We ran optB86b-vdW on a bilayer of HfSSe (Se-Hf-S from the bottom) on HfSSe (S-Hf-Se from the bottom) in AbC AbC stacking (sites lettered from the bottom, anions in capitals) (remark: not checked against measurements) and found that its valence band maximum relative to the vacuum above is -5.842 eV and its conduction band minimum relative to the vacuum above is -5.202 eV. We ran rev-vdW-DF2 on a bilayer of SnSSe (S-Sn-Se from the bottom) on SnSSe (Se-Sn-S from the bottom) in AcB CaB stacking (sites lettered from the bottom, anions in capitals) (remark: not checked against measurements) and found that its valence band maximum relative to the vacuum above is -6.176 eV and its conduction band minimum relative to the vacuum above is -5.435 eV. We ran rev-vdW-DF2 with spin-orbit coupling on a bilayer of boron phosphide on WSSe (Se-W-S from the bottom) in AbA Cb stacking (sites lettered from the bottom, anions in capitals, strained to a common lattice) (remark: not checked against measurements) and found that its valence band maximum relative to the vacuum above (at K) is -5.317 eV, its share of the valence band maximum on layer 1 from the bottom is 44 %, its share of the valence band maximum on layer 2 from the bottom is 56 %, its conduction band minimum relative to the vacuum above (at K) is -4.430 eV, its share of the conduction band minimum on layer 1 from the bottom is 2 % and its share of the conduction band minimum on layer 2 from the bottom is 98 %. When monolayer HfSSe on monolayer ZrS2, Se-Hf-S from the bottom, in AbC AbC stacking (sites lettered from the bottom, anions in capitals, strained to a common lattice) is calculated with HSE06 on r²SCAN+rVV10 geometries (remark: not checked against measurements), the valence band maximum relative to the vacuum above (at Γ) is -6.339 eV, the share of the valence band maximum on layer 1 from the bottom is 0.00 %, the share of the valence band maximum on layer 2 from the bottom is 100 %, the conduction band minimum relative to the vacuum above (at M) is -5.045 eV, the share of the conduction band minimum on layer 1 from the bottom is 97 % and the share of the conduction band minimum on layer 2 from the bottom is 3 %. We ran HSE06 on r²SCAN+rVV10 geometries on monolayer SnSSe on monolayer PtSe2, S-Sn-Se from the bottom, in AbC AbC stacking (sites lettered from the bottom, anions in capitals, strained to a common lattice) (remark: not checked against measurements) and found that its valence band maximum relative to the vacuum above (at 0.33 of the way from Γ to K) is -5.753 eV, its share of the valence band maximum on layer 1 from the bottom is 89 %, its share of the valence band maximum on layer 2 from the bottom is 11 %, its conduction band minimum relative to the vacuum above (at M) is -4.824 eV, its share of the conduction band minimum on layer 1 from the bottom is 5 % and its share of the conduction band minimum on layer 2 from the bottom is 95 %. We ran HSE06 on r²SCAN+rVV10 geometries on a vertical heterostructure of one PtS2 monolayer on one polar α-In2Se3-type Al2Te3 monolayer (2×2 on √3×√3 cells, rotated by 30°, the polar layer strained to fit, the polar layer's dipole away from PtS2, which lies on its sixfold side) (remark: not checked against measurements) and found that its valence band maximum relative to the vacuum above (at 0.40 of the way from Γ to K in the supercell's folded zone) is -6.116 eV, its share of the valence band maximum on layer 1 from the bottom is 100 %, its share of the valence band maximum on layer 2 from the bottom is 0.00 %, its conduction band minimum relative to the vacuum above (at M in the supercell's folded zone) is -4.692 eV, its share of the conduction band minimum on layer 1 from the bottom is 88 % and its share of the conduction band minimum on layer 2 from the bottom is 12 %. We ran DFT (LDA) on a 6-layer stack of BN in Ab Bc Ca Bc Ca Bc stacking (sites lettered from the bottom, anions in capitals) (remark: not checked against measurements) and found that its valence band maximum relative to the vacuum above is -5.989 eV and its conduction band minimum relative to the vacuum above is -1.979 eV. When 2L In2S3 (α-In2Se3 type, fourfold sides inward, AcBbA BcCaB) (under a vertical pressure of 2 GPa, sites lettered from the bottom, anions in capitals) is calculated with DFT (LDA) (remark: not checked against measurements; a layer's own planes slip at some shifts, so it may keep its form only by symmetry), the valence band maximum relative to the vacuum above is -7.185 eV and the conduction band minimum relative to the vacuum above is -6.247 eV. When double-layer MoSSe with AbA BcB stacking order and Se-terminated outer surfaces (planes Se, Mo, S, S, Mo, Se) (under a vertical pressure of 2 GPa, sites lettered from the bottom, anions in capitals) is calculated with optB86b-vdW (remark: not checked against measurements), the valence band maximum relative to the vacuum above is -4.687 eV and the conduction band minimum relative to the vacuum above is -3.927 eV. When a bilayer of MoSiGeN4 (N-Si-N-Mo-N-Ge-N from the bottom) on MoSiGeN4 (N-Ge-N-Mo-N-Si-N from the bottom) in AbBcBbA BcCaCcB stacking (sites lettered from the bottom, anions in capitals) is calculated with DFT (LDA) (remark: not checked against measurements), the valence band maximum relative to the vacuum above is -5.727 eV and the conduction band minimum relative to the vacuum above is -4.558 eV. We ran DFT (r2SCAN) on a one-layer CuInP2Se6 sheet adopting the CuInP2S6 structure (at +4% biaxial strain, relaxed from a polar start, dipole pointing up) (remark: not checked against measurements) and found that its valence band maximum relative to the vacuum above is -5.803 eV and its conduction band minimum relative to the vacuum above is -4.818 eV. We ran rev-vdW-DF2 on two GaSe-type Ga2SeTe layers, Se-Ga-Ga-Te (from the bottom) on Te-Ga-Ga-Se (from the bottom), AbbA BccB stacked (sites lettered from the bottom, anions in capitals) (remark: not checked against measurements) and found that its valence band maximum relative to the vacuum above is -5.163 eV and its conduction band minimum relative to the vacuum above is -4.230 eV. When a bilayer of WSiGeN4 (N-Si-N-W-N-Ge-N from the bottom) on WSiGeN4 (N-Ge-N-W-N-Si-N from the bottom) in AbBcBbA BcCaCcB stacking (sites lettered from the bottom, anions in capitals) is calculated with HSE06 on r²SCAN+rVV10 geometries (remark: not checked against measurements), the valence band maximum relative to the vacuum above (at Γ) is -5.688 eV, the share of the valence band maximum on layer 1 from the bottom is 96 %, the share of the valence band maximum on layer 2 from the bottom is 4 %, the conduction band minimum relative to the vacuum above (at K) is -3.628 eV, the share of the conduction band minimum on layer 1 from the bottom is 0.00 % and the share of the conduction band minimum on layer 2 from the bottom is 100 %. When a bilayer of H-MoSeTe (Te-Mo-Se from the bottom) on H-MoSeTe (Se-Mo-Te from the bottom) in AbA CbC stacking (sites lettered from the bottom, anions in capitals) is calculated with rev-vdW-DF2 (remark: not checked against measurements), the valence band maximum relative to the vacuum above is -5.715 eV and the conduction band minimum relative to the vacuum above is -4.519 eV. When a vertical heterostructure of one SnSe2 monolayer on one polar α-In2Se3-type Al2Se3 monolayer (1×1 on 1×1 cells, the polar layer strained to fit, the polar layer's dipole towards SnSe2, which lies on its fourfold side) is calculated with HSE06 on r²SCAN+rVV10 geometries (remark: not checked against measurements), the valence band maximum relative to the vacuum above (at 0.25 of the way from Γ to M) is -5.432 eV, the share of the valence band maximum on layer 1 from the bottom is 100 %, the share of the valence band maximum on layer 2 from the bottom is 0.00 %, the conduction band minimum relative to the vacuum above (at M) is -5.049 eV, the share of the conduction band minimum on layer 1 from the bottom is 3 % and the share of the conduction band minimum on layer 2 from the bottom is 97 %. We ran DFT (LDA) on a bilayer of ZrSSe (S-Zr-Se from the bottom) on SnSe2 in AbC AcB stacking (sites lettered from the bottom, anions in capitals, strained to a common lattice) (remark: not checked against measurements) and found that its valence band maximum relative to the vacuum above is -6.065 eV and its conduction band minimum relative to the vacuum above is -5.555 eV.